Simulation summary

formula & space group & system & method & remark & result \\
\hline
hydroxylated α-Al2O3(0001), with 15.3 bridging OH per nm² & - & reaction O-Zr(NEtMe)3* + H2O → O-Zr(NEtMe)2(OH)* + HNEtMe (co-reactant's ligand exchange; following O-H* + Zr(NEtMe)4 → O-Zr(NEtMe)3* + HNEtMe; the grafted Zr is bonded to one O and two OH of the surface), 1.37 nm² cell & r2SCAN+rVV10 & the saddle covers only part of the step & theoretical thin-slab band gap including surface states at the transition state 3.70 eV \\
hydroxylated hexagonal La$_2$O$_3$(0001) (10.0 OH/nm²) & - & surface O atom (bonded to 3 La, and to B of the adsorbate; 0.8 Å below the adsorbate-free surface's top heavy atom) beside reacted B2H6 (rearranged), adsorbed at a surface density of 0.83 × 10¹⁴ per cm² & r2SCAN on r2SCAN+rVV10 geometries & one of several forms of this termination; the surface is metastable, as it has a lower form; other products may be lower; a little less sure, as it converged slowly & QTAIM charge of O in the presence of the core hole, including the hole's charge -0.91 e \\
V_O + H near the interface of a-HfO$_2$ on a-SiO$_2$ & - & depth in a-HfO$_2$ = 2.7 Å, relative to interface 1 & r²SCAN & one site in one model; includes a wider rearrangement of the stack; not checked against measurements & energy released on binding a free H atom, with the Fermi level at the conduction-band minimum of amorphous HfO$_2$ 3.87 eV \\
bare MgO(100) & - & intact adsorbed Ru(EtCp)2, coverage 0.71 per nm² & r2SCAN on r2SCAN+rVV10 geometries & - & ΔVL on adsorption with respect to the adsorbate-free substrate -0.13 eV \\
amorphous indium-zinc oxide (2:1 In:Zn) & - & O atom (neighbours Zn at 2.05 Å (which has 4 O), In at 2.10 Å (5 O), In at 2.22 Å (7 O), In at 2.24 Å (5 O); 3.9 Å from the defect) at an O vacancy holding one H (charge +1; as H on metal; the missing O was bonded to 4 In and 1 Zn; nearest metals Zn at 2.1 Å, In at 2.3 Å, In at 2.3 Å, In at 2.5 Å and In at 2.7 Å) & LAK on r2SCAN geometries & such values missed their lab check; a learned potential made the glass & ¹⁷O quadrupolar coupling constant C_Q 0.89 MHz; electric-field-gradient (EFG) asymmetry η 0.63 \\
zincblende GaAs & F$\bar{4}$3m, cubic & B$_{Ga}$-V$_{Ga}$ pair, charge -1, spin 1, about Cs symmetry, nucleus: As with 1 B at 2.12 Å and 2 Ga at 2.50 Å, with the most spin & HSE & the isotropic part lacks core polarization; in a test radical the isotropic part was over 25% off the all-electron value & ⁷⁵As isotropic hyperfine coupling constant a$_{iso}$ 167 MHz; ⁷⁵As anisotropic HFCC (A∥ − A$_{iso}$)/2 67.9 MHz \\
sixfold-coordinated site on GaF$_3$(01$\bar{1}$2) & - & reaction Ga* + F* + Zn(C2H5)2(g) → Ga(C2H5)* + ZnF(C2H5)(g) at a top Ga atom (originally bonded to 6 F), 2.01 nm^2 surface supercell & rev-vdW-DF2//r2SCAN+rVV10 & not checked against measurements; a state may be metastable & reaction energy for uptake of the ligand -0.67 eV \\
Al GB diffusion in fcc Ir (along the Σ3(111)[1$\bar{1}$0] STGB) & - & - & GGA-PBEsol & the same calculation in r2SCAN missed its lab check & segregation energy referenced to the solute's lowest-energy site in bulk Ir (negative values favor segregation) -0.16 eV \\
Al(CH$_3$)$_2$Cl on Al-terminated Al$_3$Ta(110) with 5.7 I atoms per nm² preadsorbed & - & cell cross-section 1.4 nm^2 & rev-vdW-DF2 & - & adsorbate net charge from Bader charge analysis -0.09 e; adsorption-induced work function change -0.08 eV; largest harmonic frequency of the adsorbed species 3020 1/cm \\
amorphous indium-gallium oxide (2:1 In:Ga) & - & In atom (with a share of the trapped electrons; neighbours O at 2.06, 2.08, 2.29, 2.29 and 2.55 Å; nearest metal In at 2.83 Å; 2.67 Å from the defect) at interstitial H (charge -1; as a hydroxyl; nearest metals Ga at 2.5 Å, In at 2.6 Å, In at 2.7 Å, Ga at 2.8 Å and In at 3.5 Å) & r²SCAN & such values missed their lab check, which had only other elements; a learned potential made the glass; it may ionize in a larger cell; metals trap two of the electrons, and in HSE06 such forms are almost never as stable as charge +1 & ¹¹⁵In NQCC (C_Q) 350 MHz; electric-field-gradient (EFG) asymmetry η 0.62 \\
oxygen vacancy with an added fluorine atom near the interface of HfO$_2$ deposited on GaN(0001) & - & amorphous HfO$_2$ on GaN(0001) (Ga face), interface no. 1, 0.8 Å from the interface into the HfO$_2$ & HISS & one site in one model; shallow levels aren't counted; includes a wider rearrangement of the stack & lowest-energy charge state over the entire GaN bandgap 1 e \\
association complex formed by WH$_3$Cl$_3$ and BH$_3$ in the gas phase before they exchange ligands to yield WH$_4$Cl$_2$ and BH$_2$Cl & - & singlet spin state & ωB97X-D3(BJ) & - & r(W–Cl) of the scissile bond 2.29 Å; Mayer bond order (MBO) of the W–Cl bond cleaved during the reaction 1.18; r(B–H) of the scissile bond 1.29 Å; Mayer bond order (MBO) of the B–H bond cleaved during the reaction 0.60; distance between the W and H atoms that become bonded in the reaction 1.89 Å; Mayer bond order of the new W–H bond made by the reaction 0.35 \\
amorphous SiO$_2$ with 4.1 F atoms/nm² & - & O atom (bonded to C and Hf; one of 3 alike) of intact adsorbed Hf(OMe)4, adsorbed at a surface density of 0.69 × 10¹⁴ per cm² & HSE06 ΔSCF on r2SCAN+rVV10 geometries & its lab check passed, but had no case like this; one small patch, and a learned potential made the glass; the surface is metastable, as it has a lower form; at best metastable, as a reacted form is lower & binding energy E$_b$ of the oxygen 1s level with respect to the vacuum level of the surface without adsorbates (calibrated to one measured line) 537.57 eV; oxygen 1s core-electron binding energy shift (ΔCEBE) from the same level in the substrate -1.24 eV \\
the reaction HCOOH* → HCO* + OH* on Rh(111) precovered with 3.0 CH2CHCH2 per nm² & - & 1.01 nm² cell & optB88-vdW//rev-vdW-DF2 & not checked against measurements & surface reaction energy ΔE, each adsorbate in its own cell -0.10 eV \\
reaction Ni(CH2CHCH2)Cp(g) + 8 HCOOH(g) → Ni(s) + 16 CO(g) + 13 H2(g) & - & - & ωB97M(2) with measured sublimation enthalpies & the same calculation in ωB97M-V missed its lab check & ΔH(298 K) of reaction 12.12 eV \\
ferroelectric o-phase (Pca21) ZrO$_2$ (111) layer between two grounded Ru (0001) contacts & - & 6 cation planes thick, hcp Ru strained to fit the film, abrupt single-domain model, polarization counted from cubic fluorite, with 1/2 O removed for each outermost cation at its top interface, at the top electrode & PBEsol with a finer k-mesh on r2SCAN+rVV10 geometries & the same calculation in r2SCAN+rVV10 missed its lab check; includes any change in the interface's bonding & switching-induced shift of the electron injection barrier (P away from minus toward the electrode) -0.01 eV \\